PrSCl in P2<sub>1</sub>/c by r2SCAN+rVV10 -> electron effective mass in a direction tilted 8 degrees from the c axis 0.77 m₀, effective mass of conduction electrons along a direction inclined 8° to the reciprocal lattice vector a* 1.1 m₀, electron effective mass m<sub>e</sub>* along the b direction 2.2 m₀